DFT results

r2SCAN+rVV10 gives the (11-20) surface of Li4SrBi2 (space group R-3m) (11.9 Å film) a calculated band gap of 1.02 eV.
r2SCAN meta-GGA gives the (010) surface of Ba2SnBi2 (space group Immm, No. 71) (film 11.1 angstroms in thickness) a calculated band gap of 0.00 eV.
HSE06 hybrid DFT gives the (100) surface of MoIr2 (space group Pnma) (4.8 Å film) a calculated band gap of 0.00 eV.
r2SCAN+SOC predicts that the (10-10) surface of Ca3ZnAl3Sn2 (space group P-62m, No. 189) (film 6.3 angstroms in thickness) has a calculated band gap of 0.00 eV.
HSE06 hybrid DFT gives the (100) surface of AgCl (silver monochloride) (space group P4_2/mnm, No. 136) (film 14.1 angstroms in thickness) a calculated band gap of 2.46 eV. Measurements on bulk AgCl (Fm-3m) find a band gap of 3.2 eV (298 K).
WC gives Hf2AgPdCu2 (space group I4/mmm, No. 139) a calculated band gap of 0.00 eV.
HSE06 hybrid DFT gives ordered Y2Ni4Al0.5Ga0.5Ge3 (space group I-42m, No. 121) a calculated band gap of 0.00 eV.
DFT (PBEsol) predicts that the (11-20) surface of Ti4InC2P (space group P-6m2, No. 187) (film 4.7 angstroms in thickness) has a calculated band gap of 0.00 eV.
HSE06 hybrid DFT predicts that the (110) surface of MoCo3Al2 (space group P4/mmm, No. 123) (film 7.7 angstroms in thickness) has a calculated band gap of 0.00 eV.
HSE06 hybrid DFT predicts that the (100) surface of SrMg2SnSi (space group I4mm) (9.2 Å film) has a calculated band gap of 0.00 eV.
HSEsol gives the (101) surface of Lu2BiO2 (space group I4/mmm) (10.9 Å film) a calculated band gap of 0.00 eV. In experiments on bulk Lu2BiO2 (ThCr2Si2 type, I4/mmm), the band gap is 0 eV (a metal, no gap).
r2SCAN meta-GGA gives the (11-20) surface of CaTlSbCl6 (space group P312) (3.5 Å film) a calculated band gap of 2.66 eV.
r2SCAN+rVV10 gives MgIrZn2 (space group Fmmm, No. 69) a calculated band gap of 0.00 eV.
mBJ gives Rb2PbSnGeSe4 (space group Cm, No. 8) a calculated band gap of 1.32 eV.
r2SCAN meta-GGA gives ordered ScTe0.5S0.5 (space group R3m, No. 160) a calculated band gap of 0.00 eV.
SCAN+rVV10 predicts that the (0001) surface of Ti2TaMo2 (space group R-3m, No. 166) (film 4.6 angstroms in thickness) has a calculated band gap of 0.00 eV.
HSE06 hybrid DFT predicts that Ta5Nb3Co (space group Imm2, No. 44) has a calculated band gap of 0.00 eV.
HSE06 hybrid DFT gives the (11-20) surface of B2PSb (space group R3m, No. 160) (film 5.2 angstroms in thickness) a calculated band gap of 0.00 eV.
HSE12s gives the (110) surface of YZr2Ga (space group Cmcm, No. 63) (film 12.5 angstroms in thickness) a calculated band gap of 0.00 eV.
HSE12s predicts that the (100) surface of InP (space group P42/mnm) (17.9 Å film) has a calculated band gap of 1.78 eV. When bulk InP (cubic (-43m), F-43m) is measured, the band gap is 1.35 eV.
MVS gives the (110) surface of Hf4Pd (space group I4/mmm, No. 139) (film 4.5 angstroms in thickness) a calculated band gap of 0.00 eV.
r2SCAN+D3(BJ) gives a two-dimensional crystal of NbWTe4 (space group Cm, No. 8) (1-layer-thick film) a calculated band gap of 0.00 eV.
HSE12s gives the (11-20) surface of Zr4GaSnC2 (space group P-6m2, No. 187) (film 6.6 angstroms in thickness) a calculated band gap of 0.00 eV.
SCAN+rVV10 predicts that the (11-20) surface of ordered GaP0.5Sb0.5 (space group P3m1, No. 156) (film 10.2 angstroms in thickness) has a calculated band gap of 0.99 eV.